First-principles data

compound	space group	system	functional	calculated lowest direct band-gap energy E_dir [eV]	strain energy [meV atom⁻¹]	half-trace of the in-plane stress tensor (compression negative) [GPa]
Mg2SeTe	R3m	-1.2% biaxial strain in the (0001) plane	HSE12	2.844	2.171	-0.971